NiSn2Te3 in Cm
functional: r2SCAN+rVV10
energy above competing phases: 34 meV/atom

NaHgAs in P-62m, (11-21) surface
functional: r2SCAN+rVV10
surface energy: 0.51 J/m2

m-ZrO2
functional: diffusion Monte Carlo on cohesion (with LDA's fixed nodes, against r2SCAN)
correction by diffusion Monte Carlo to the cohesive energy: 0.14 eV per atom

MnFe4C3 in Cmcm
functional: r2SCAN meta-GGA
bulk modulus: 177 GPa